Computed values

Calculations on LiW (Pmma) with DFT-LDA yield a theoretical band-gap energy of 0.00 eV.

Calculations on NbRu4TaTi2 (P4/mmm) (+1% biaxial strain parallel to (001)) with GGA-PBEsol yield a theoretical band-gap energy of 0.00 eV.